First-principles data

transition state for conversion of GaH(C2H5)2 and H2 into GaH2(C2H5) and C2H6 by homogeneous vapor-phase protonolysis, singlet path
functional: ωB97X-D3(BJ)
absolute value of the imaginary frequency: 1482 cm^-1
Ga–H bond length (additional bond between the reactants): 1.68 angstrom
Ga-H MBO (additional reactant–reactant bond): 0.31
sum of Hirshfeld charges on the atoms of the first reactant: 0.02 e

reaction Ru(Me-amd)2(CO)2* → Ru(Me-amd)2(CO)* + CO* on Ru(10-15) precovered with 5.9 O per nm², 1.69 nm² cell, Me-amd: N,N'-dimethylacetamidinate
functional: harmonic transition-state theory on r2SCAN+rVV10//rev-vdW-DF2
remark: the same calculation in rev-vdW-DF2 missed its lab check on clean surfaces' barriers; the layer rearranges into a higher form than its reference, and a lower one may exist; the search may have missed a lower arrangement of the layer; only an estimate, as no saddle converged; may be too fast, as any rise to the separated fragments isn't counted
log10(k_1/s⁻¹), forward step, T = 200 °C: 3.8
log10(k_1/s⁻¹), forward step, T = 300 °C: 5.4
log10(k_1/s⁻¹), forward step, T = 400 °C: 6.6
log10 γ (reaction probability per gas-phase collision with the surface, no blocking by the layer, 300 °C): 0.0

non-crystalline In-Ga oxide of metal composition In:Ga = 2:1, In atom (bonded to 6 O; 3.82 Å from the defect) at an O vacancy holding two H (charge 0; as two H on metals; the missing O was bonded to 1 In and 2 Ga; nearest metals Ga at 1.9 Å, Ga at 2.0 Å, In at 2.5 Å, In at 3.1 Å and In at 3.3 Å)
functional: r2SCAN meta-GGA
remark: not checked against measurements; a learned potential made the glass; with the core hole its sign may differ
initial-state In 1s core-level binding energy shift relative to the In average in the defect-free film: -0.11 eV
In 1s binding energy shift without final-state effects, relative to the same atom in the absence of the defect: -0.07 eV

[Zr(C5H8NO4)(OH)3(H2O)] species in an aqueous medium, octahedral, singlet, ligand bound by 2 carboxyl O, protonated at amine N; ligand, in any protonation state: L-glutamate
functional: B3LYP-D4/C-PCM with 12 explicit outer waters
mean zirconium–carboxyl oxygen bond length: 2.203 angstrom
average zirconium–hydroxide bond distance: 2.028 angstrom
mean bond length ⟨Zr–O_w⟩: 2.265 angstrom
no. of H-bonds donated to outer H₂O: 6
number of solute–outer water hydrogen bonds with the solute as acceptor: 6

free-standing HfO2 slab (parent phase: monoclinic P21/c, orientation: (-111), cation layers: 6), bare, doped with 2 La for Hf and 1 O vacancy per 44 Å² cell, dopants in the second cation layer
functional: one-shot HSE06 on r2SCAN+rVV10 orbitals and geometries
remark: not checked against measurements; includes a move of the O vacancy to the surface
solution energy (hexagonal La2O3 consumed, monoclinic HfO2 formed): 0.750 eV per La

C-type Y2O3, O_i–O_i pair, charge -1, spin 1/2, about C1 symmetry, nucleus: Y with 7 O at 2.22 to 2.47 Å, 2.31 Å from the atom with the most spin
functional: r2SCAN on HSE06 geometries
remark: this charge is never the stable one; the isotropic part lacks core polarization
isotropic hyperfine constant a of yttrium-89: -6.35 MHz
⁸⁹Y uniaxial hyperfine constant (A∥ − a_iso)/2: -2.46 MHz

OH-terminated amorphous SiO2 (4.1 OH nm⁻²), band of the C-H stretch of CH bonded to two C and Ru (4 modes per cell) at the reacting site before the step O-H* + O-Ru(EtCp)* → (O)2Ru* + EtCpH (earlier: Ru(EtCp)(dmpd) binds at O-H and loses dmpd as Hdmpd; dmpd = 2,4-dimethylpentadienyl), 1.5 nm² cell
functional: rev-vdW-DF2
remark: such values missed their lab check in r2SCAN+rVV10; one small patch, and a learned potential made the glass
intensity-weighted band centre (harmonic): 3126 cm^-1

alpha-GaN, Si_Ga–Mg_Ga pair, charge 0, atom: Si with 4 N at 1.74 to 1.79 Å, part of the defect
functional: r2SCAN ΔSCF
remark: such values missed their lab check; the frozen core may make Si's shifts 10 to 20% too large
ΔE_B(Si 2p) relative to Si_Ga (q = +1): -0.50 eV
initial-state Si 2p binding-energy shift with respect to the Si_Ga defect with charge +1: -0.52 eV
Si 2p XPS shift due to final-state effects (referenced to silicon substituting for gallium in the +1 charge state): 0.02 eV